Calculated properties

triclinic Rh3CoSb4P4 (space group P1, #1), on the lattice of CoRh3As4P4; PBEsol; electron effective mass: 0.91 electron masses